RPBE run on MnBi₂Te₄, sheet, both in-plane lattice constants changed by +1% finished: electron affinity = 4.07 eV